DFT results

According to r²SCAN, Sr3B2O6 (space group R-3c) has a bulk modulus of 83 GPa. At the HSE level, Pb4Ge7C5 (space group Pm) shows a density of states within about 0.4 eV of the Fermi level of 0.198 states/eV per atom. At the DFT-LDA level, ZnAl2SnO6 (space group R3) (remark: doubtful: it includes the strain energy of another functional's geometry) shows an energy of formation of -2.60 eV per atom. At the LAK level, C26H10F2N4S2 (space group P-1) (at a pressure of 1 GPa) shows a mean electron mass of 1.25 electron masses. At the DFT-LDA level, Ca2AuO2Cl (space group R-3m) (remark: doubtful) shows a hole mass (harmonic mean over directions) of 6.532 m_e. At the HSE level, WMn2Ge (space group P4/mmm) (+0.75% biaxial strain in the (001) plane) shows a computed band gap of 0.00 eV. At the PBEsol+D3(BJ) level, LaOH (space group F-43m) shows an energy of formation of -2.27 eV per atom. At the optPBE-vdW level, BaSn (space group P6_3/mmc) (cell parameters taken from BaBi) shows a mean Fermi velocity of 2.410 10⁵ m/s.